Computed values

Formula & Space group & System & Method & Remark & Result \\
\hline
NH3 adsorbed on Al-terminated RuAl(100) & - & - & rev-vdW-DF2 & - & shortest bond from adsorbate N to surface Al 2.09 Å; longest N-H bond length within the adsorbate 1.03 Å \\
4H-SiC & - & La replacing C, on the 2b site with 4 Si neighbours at a mean 1.88 Å, in the growth that favours it most, with chemical potentials relative to the elements of -1.03 eV for La and -0.01 eV for C & r2SCAN with HSE06 band edges & not converged with the cell's size; not checked against measurements & formation energy with Fermi level at valence band top (charge +2) 9.41 eV; formation energy with Fermi level at valence band top (charge +1) 11.20 eV; formation energy with Fermi level at valence band top (charge 0) 13.20 eV; formation energy with Fermi level at valence band top (charge -1) 15.54 eV; formation energy with Fermi level at valence band top (charge -2) 19.02 eV; formation energy with Fermi level in mid gap 12.55 eV \\
Zn at the Σ3 STGB (boundary plane (111), tilt axis [1-10]) in bcc Mo & - & substituting for Mo, 1.45 solute atoms per nm² & r2SCAN + Landauer transport & this method missed its lab check on pure metals' clean boundaries; may not be converged & specific resistance added to the clean boundary's 0.044 fΩ m²; specific resistance 0.831 fΩ m²; mean electron reflection probability 50.2 %; Landauer conductance per area 0.6036 ×10¹⁵ S/m² \\
wurtzite AlN with 16.7% Zn and 16.7% Hf on the cation sublattice & - & (0001) film at -2% biaxial strain, one quasi-random Al32Zn8Hf8N48 cell & r2SCAN+rVV10 & not checked against measurements & longitudinal sound speed along c at open circuit 7.87 km/s \\
Si(100)-(2×1):H with one H per dimer atom & - & Hf(NO3)4 adsorbed, 1.18 nm² cell & r2SCAN+rVV10 & a lower, reacted state exists & change in the cell's dipole moment on adsorption (positive if its positive end points outward) -0.50 e Å; zero-point correction to the adsorption energy 0.04 eV \\
gas-phase reaction BH2(vinyl) → BH2 + vinyl & - & - & ωB97M(2)//PBE0-D3(BJ) & not checked against measurements & bond dissociation enthalpy at 298 K 496.2 kJ/mol \\
adsorbed GeH4 on the NH-terminated TiN(111) surface, with NH groups occupying all of the next N positions & - & coverage 1.08 per nm², intact & r2SCAN+rVV10 & an idealized termination & deformation energy of the surface 0.00 eV; deformation energy of the adsorbate 0.00 eV; interaction energy of the deformed adsorbate and surface -0.22 eV; nonlocal dispersion term of the adsorption energy -0.16 eV; zero-point energy change on adsorption 0.02 eV; highest harmonic wavenumber of the adsorbate 2163 cm-1 \\
AlN in the NaCl (B1) structure containing 8.33% lutetium on the metal sites & - & stress-free, one quasi-random Al44Lu4N48 cell & r2SCAN+rVV10 & not checked against measurements & lattice constant a 4.113 Å \\
one N atom replacing one O atom in amorphous In-Ga-Zn oxide (In:Ga:Zn atomic ratio 10:1:1) & - & at an O site originally bonded to In at 2.01 Å, In at 2.12 Å, In at 2.14 Å & HSE06 & a learned potential made the glass; not checked against measurements, and a related check on crystals missed; the RPA puts such levels lower in energy; one site in one model & transition level below conduction band (+1/-1) 0.41 eV \\
iridium film strained to the in-plane lattice constant of monolayer WS2 & - & - & PBEsol & the same calculation in r2SCAN+rVV10 missed its lab check on wetting & energy per atom to add monolayer 1 from the unstrained bulk metal (negative if it wets) 3.06 eV; energy per atom to add monolayer 2 from the unstrained bulk metal 0.73 eV; energy per atom to add monolayer 3 from the unstrained bulk metal 0.73 eV; change in surface energy from the first monolayer, against the bulk metal 5.72 J/m²; binding energy per atom of the first monolayer against free atoms (positive if bound) 5.32 eV \\
clean Ru(0001) surface & - & reaction C2H5O* + H2O → EtOH + OH* at a full inhibitor layer of ethanol (bound by EtOH → C2H5O* + ½ H2; 5.7 per nm²), 1.57 nm² cell, gas at 10 Pa & transition-state theory on optB88-vdW//r2SCAN+rVV10 & r2SCAN+rVV10 missed its lab check on layers' densities and losses; a barrierless path may exist; includes a rearrangement of the surface; the loss may only thin the layer & log10 of the net rate per site in s⁻¹, ignoring competing reactions (150 °C) 1.1; log10 of the net rate per site in s⁻¹, ignoring competing reactions (250 °C) 2.0; log10 of the net rate per site in s⁻¹, ignoring competing reactions (350 °C) 2.3; log10 of the net rate per site in s⁻¹, ignoring competing reactions (450 °C) 2.2 \\
layered hexagonal (held flat) GaN with B on 8.33% of the cation sites & - & clamped to the wurtzite phase's (0001) plane at 0% biaxial strain, one quasi-random Ga44B4N48 cell & PBEsol & not checked against measurements & lattice constant a 3.130 Å; lattice constant c 5.212 Å \\
bare W(110) & - & ordered monolayer of the phosphonic acid C12H11O3P (R-PO(OH)2 → RPO3H* + ½ H2, R = biphenyl-4-yl), 4.04 molecules per nm², 2 per cell & optB88-vdW on rev-vdW-DF2 geometries & not checked against measurements; noisy by about 0.05 eV & work function of the uncoated surface 5.07 eV \\
bulk SnO2 & P42/mnm & etch reaction SnO2(s) + 4 HCOOH(g) → Sn(HCOO)4(g) + 2 H2O(g) & HSE06-D3(BJ)//r2SCAN+rVV10 & only r2SCAN+rVV10 has a lab check's verdict & overall reaction energy per atom removed 0.74 eV \\
β-Si3N4(0001) with 6.0 F and 6.0 NH per nm², after replacing 1.3 N per nm² by 3 F each & - & 1.50 nm² cell & r2SCAN+rVV10 & a rebuilt layer, which a real surface needn't reach & mean Bader charge before the modification (surface Si bonded to 1 F of the added atoms) 3.25 e; mean Bader charge after the modification (surface Si bonded to 1 F of the added atoms) 3.29 e; mean length of the intact back bonds to N before the modification (surface Si bonded to 1 F of the added atoms) 1.719 Å; mean length of the intact back bonds to N after the modification (surface Si bonded to 1 F of the added atoms) 1.707 Å \\
hexagonal InN & P63mc, No. 186 & intrinsic I1 fault on the (0001) plane & HSE06 on r2SCAN geometries & - & step in an electron's potential energy across the fault (going towards the cation face) -0.118 eV \\
NH2 adsorbed on hydroxylated monoclinic HfO2(001), with 7.6 bridging OH per nm² & - & coverage 0.95 per nm², intact & r2SCAN+rVV10 & - & deformation energy of the surface 0.22 eV; deformation energy of the adsorbate 0.03 eV; interaction energy of the deformed adsorbate and surface -1.29 eV; nonlocal dispersion term of the adsorption energy -0.16 eV; zero-point energy change on adsorption 0.13 eV; highest harmonic wavenumber of the adsorbate 3545 cm-1 \\
clean Cu(111) compared with amorphous HfO2 with an OH density of 6.7 nm⁻² & - & initial uptake of bis(cyclopentadienyl)dimethylhafnium after the inhibitor bis(dimethylamino)dimethylsilane (100 Pa; a full layer wherever it stays), precursor at 10 Pa & transition-state theory on rev-vdW-DF2//r2SCAN+rVV10 (no better than guessing on published processes) & this method missed its lab check on sticking probabilities; first steps on ideal surfaces, not a film's selectivity; one patch of a glass that a learned potential made; the limits are for a further step that takes 1 s or no time; this approach missed its lab check on selectivity; uptake on Cu(111) may be too high; uptake on HfO2 is rough & lower limit of log10 of the uptake rate on Cu(111) over that on HfO2 (150 °C) 13.5; lower limit of log10 of the uptake rate on Cu(111) over that on HfO2 (250 °C) 10.8; lower limit of log10 of the uptake rate on Cu(111) over that on HfO2 (350 °C) 9.2; upper limit of log10 of the uptake rate on Cu(111) over that on HfO2 (150 °C) 19.1; upper limit of log10 of the uptake rate on Cu(111) over that on HfO2 (250 °C) 15.6; upper limit of log10 of the uptake rate on Cu(111) over that on HfO2 (350 °C) 13.2 \\
inward diffusion of H at the Si-terminated NiSi2(111) surface & - & 2.0 H atoms/nm², from its most stable site on the surface to that up to 2.58 Å deep & BEEF-vdW on rescaled rev-vdW-DF2 geometries & not checked against measurements & overall barrier (without zero-point energy) 1.78 eV \\
the (102)[010] symmetric tilt grain boundary in C11b WSi2 & - & - & PBEsol & not checked against measurements; a lower structure may exist & grain boundary energy 2.029 J/m² \\
Ga dangling bond back-bonded to three N atoms near the HfO2/GaN(0001) interface & - & 0.7 Å into the GaN from interface 1, the Ga face, (0001), of GaN against HfO2, total charge 0, reaction: Ga• + H2 → Ga-H + H & HSE06 & one path at one site in one model; the end was held apart, and is no minimum; the released atom ends up bonded, not free; not checked against measurements & energy of the final state relative to the neutral dangling bond alone and H2 in the gas 1.18 eV \\
a-InGaZnO (In:Ga:Zn = 4:2:3) & - & O atom (of those within 4 Å) whose 1s level changes most at an O vacancy (charge 0) & LAK with a full core hole on r2SCAN geometries & such values missed their lab check; a learned potential made the glass; some sites may ionize in a larger cell; some sites include a lasting rearrangement of the glass & onset of the O K-edge absorption (where the cross-section reaches 0.25 Mb, with 1 eV broadening, calibrated to ZnO's measured peak, mean over 15 sites) 531.38 eV; onset of the O K-edge absorption (where the cross-section reaches 0.25 Mb, with 1 eV broadening, calibrated to ZnO's measured peak, lowest of 15 sites) 530.77 eV; onset of the O K-edge absorption (where the cross-section reaches 0.25 Mb, with 1 eV broadening, calibrated to ZnO's measured peak, highest of 15 sites) 532.40 eV; scatter (1σ) of the onset of the O K-edge absorption (over 15 sites) 0.44 eV; centroid of the O K-edge absorption (over 528 to 548 eV, with 1 eV broadening, calibrated to ZnO's measured peak, mean over 15 sites) 538.43 eV; centroid of the O K-edge absorption (over 528 to 548 eV, with 1 eV broadening, calibrated to ZnO's measured peak, lowest of 15 sites) 537.99 eV \\
wurtzite AlN & P63mc & As on Al's site, charge -1, spin 1/2, about Cs symmetry, nucleus: N with 4 Al at 1.88 to 1.90 Å, 3.33 Å from the atom with the most spin, mean of 2 alike & HSE06 & this charge is never the stable one & principal ¹⁴N hyperfine value (smallest in size) 4.56 MHz; principal ¹⁴N hyperfine value (middle in size) 4.58 MHz; principal ¹⁴N hyperfine value (largest in size) 7.11 MHz; core-polarization part of the isotropic ¹⁴N hyperfine coupling -0.63 MHz \\
a-InGaZnO4 (cooling rate 270 K/ps) & - & hydroxyl's O at interstitial H (charge +1) & LAK with a full core hole on r2SCAN geometries & such values missed their lab check; a learned potential made the glass; some sites include a lasting rearrangement of the glass & shift of the onset of the O K-edge absorption (relative to the same atom without the defect, mean over the 3 sites where it's bonded to 2 In and 1 Zn) 2.13 eV; shift of the onset of the O K-edge absorption (relative to the same atom without the defect, mean over the 3 sites where it's bonded to 1 In and 1 Ga) 2.12 eV; shift of the onset of the O K-edge absorption (relative to the same atom without the defect, mean over the 3 sites where it's bonded to 1 In, 1 Ga and 1 Zn) 1.78 eV; shift of the centroid of the O K-edge absorption (relative to the same atom without the defect, mean over 16 sites) 1.02 eV; shift of the centroid of the O K-edge absorption (relative to the same atom without the defect, lowest of 16 sites) 0.34 eV; shift of the centroid of the O K-edge absorption (relative to the same atom without the defect, highest of 16 sites) 1.57 eV \\